tetragonal CuBS2 in I-42d, Re_Cu defect, 1 in 8; r2SCAN+D3(BJ) (remark: doubtful: the moment doesn't fit the electron count, so bands are partly filled on this k-mesh); total magnetic moment per cell 0.667 Bohr magnetons; max. atomic spin moment ms 0.327 Bohr magnetons
W2PtPd3, (110)-oriented slab, about 9 Å thick (on the ordered crystal's own axes); PBEsol; lattice constant a 4.785 Å; cell length b 8.184 Å; mean nearest-neighbour (NN) spacing 2.638 Å; distance between the outermost atomic planes 6.857 Å